Computed values

formula	space group	system	method	calculated band gap [eV]	experimental value
ScZn$_{3}$InO$_{6}$	No. 160	P = 8 GPa	GW (G0W0@r²SCAN)	3.28	-
PtAu$_{2}$In	No. 119	-	HSEsol+SOC	0.00	-
Cs$_{4}$BaSr$_{3}$Bi$_{4}$	No. 121	-1.6% equibiaxial strain in (001)	DFT (PBEsol)	0.69	-
magnesium selenide	No. 36	-	TASK	5.13	MgSe (zinc blende, F-43m): band gap = 4.05 eV (300 K)
HfMo$_{2}$TiN$_{2}$	No. 6	same cell size and shape as HfZr$_{2}$TiN$_{2}$	r2SCAN meta-GGA	0.00	-
RbNaCdS2	I-4m2	-	TASK	3.07	-
BaCa	P-3m1	-	DFT-LDA	0.00	-
In$_{3}$Ga$_{3}$AlAs$_{7}$	No. 160	same cell size and shape as In$_{3}$Ga$_{3}$AlP$_{7}$	HSE12	1.62	-
Sr$_{2}$Cr$_{2}$OS$_{2}$F$_{2}$	No. 139	P = 12 GPa	r2SCAN meta-GGA	0.00	-
Ge$_{2}$Si	No. 44	uniaxial ε_[001] = -4.5%, ε$_{⊥}$ = 0	r2SCAN meta-GGA	0.16	-
half-Heusler ScAuSn	-	P = 4 GPa	r2SCAN meta-GGA	0.25	-
Zr2PtS6	P-3m1	-	TASK	1.24	-